Computed values

Task: estimate the r2SCAN+rVV10, for the best-conducting or the mean polarisation result for Ta2Ge (space group Pnma) (remark: above a zero of ε1 at 0.74 eV that is too damped to count).
Answer: energy of the lowest plasmon for the best-conducting or the mean polarisation 20.64 eV

Task: estimate the r2SCAN, for the best-conducting or the mean polarisation result for Y3Ni2Cu9 (space group Immm) (remark: above a zero of ε1 at 7.83 eV that is too damped to count).
Answer: energy of the lowest plasmon for the best-conducting or the mean polarisation 12.66 eV

Task: estimate the r2SCAN, for the best-conducting or the mean polarisation result for LaAl (space group Cmcm) (remark: above a zero of ε1 at 0.54 eV that is too damped to count).
Answer: energy of the lowest plasmon for the best-conducting or the mean polarisation 12.10 eV

Task: estimate the r2SCAN, for the best-conducting or the mean polarisation result for CrB-type tantalum monoboride (remark: above a zero of ε1 at 2.73 eV that is too damped to count).
Answer: energy of the lowest plasmon for the best-conducting or the mean polarisation 23.25 eV

Task: estimate the r2SCAN, for the best-conducting or the mean polarisation result for HfCo2Si2 (space group I4/mmm) (remark: above a zero of ε1 at 1.97 eV that is too damped to count).
Answer: energy of the lowest plasmon for the best-conducting or the mean polarisation 19.80 eV

Q: What does r2SCAN, for the best-conducting or the mean polarisation give for BiPdS (space group P2$_{1}$3) (remark: above a zero of ε1 at 0.27 eV that is too damped to count)?
A: The energy of the lowest plasmon for the best-conducting or the mean polarisation is 17.99 eV.

Q: What does r2SCAN, for the best-conducting or the mean polarisation give for tetragonal HoNi2Si3 (space group I4/mmm) (remark: above a zero of ε1 at 1.53 eV that is too damped to count)?
A: The energy of the lowest plasmon for the best-conducting or the mean polarisation is 17.98 eV.

Q: What does r2SCAN, for the best-conducting or the mean polarisation give for HfNb$_{3}$C$_{4}$ (space group Pm$\bar{3}$m) (remark: above a zero of ε1 at 2.03 eV that is too damped to count)?
A: The energy of the lowest plasmon for the best-conducting or the mean polarisation is 11.50 eV.

Task: estimate the r2SCAN, for the best-conducting or the mean polarisation result for Y$_{12}$Co$_{6}$Bi (space group Im$\bar{3}$).
Answer: energy of the lowest plasmon for the best-conducting or the mean polarisation 13.05 eV

Task: estimate the r2SCAN, for the best-conducting or the mean polarisation result for Y$_{12}$MgNi$_{6}$ (space group Im$\bar{3}$) (remark: above a zero of ε1 at 0.40 eV that is too damped to count).
Answer: energy of the lowest plasmon for the best-conducting or the mean polarisation 12.66 eV

Task: estimate the PBEsol, for the best-conducting or the mean polarisation result for rhombohedral trinickel carbide (wavelength: 633, thickness: 10) (remark: above a zero of ε1 at 1.90 eV that is too damped to count).
Answer: energy of the lowest plasmon for the best-conducting or the mean polarisation 10.31 eV

Q: What does r2SCAN, for the best-conducting or the mean polarisation give for Hf$_{9}$Re$_{4}$As (space group P6$_{3}$/mmc) (remark: above a zero of ε1 at 0.46 eV that is too damped to count)?
A: The energy of the lowest plasmon for the best-conducting or the mean polarisation is 19.98 eV.

Task: estimate the r2SCAN, for the best-conducting or the mean polarisation result for ScZrCoSi$_{2}$ (space group C2/m) (remark: above a zero of ε1 at 0.59 eV that is too damped to count).
Answer: energy of the lowest plasmon for the best-conducting or the mean polarisation 17.88 eV

Q: What does r2SCAN, for the best-conducting or the mean polarisation give for Pd$_{3}$Te$_{8}$ (space group R$\bar{3}$)?
A: The energy of the lowest plasmon for the best-conducting or the mean polarisation is 17.15 eV.

Q: What does r2SCAN, for the best-conducting or the mean polarisation give for La$_{9}$Co$_{2}$Pb$_{3}$ (space group P$\bar{3}$m1) (remark: above a zero of ε1 at 1.11 eV that is too damped to count)?
A: The energy of the lowest plasmon for the best-conducting or the mean polarisation is 10.11 eV.

Task: estimate the r2SCAN, for the best-conducting or the mean polarisation result for YMoC$_{2}$ (space group Pnma) (remark: above a zero of ε1 at 1.06 eV that is too damped to count).
Answer: energy of the lowest plasmon for the best-conducting or the mean polarisation 14.82 eV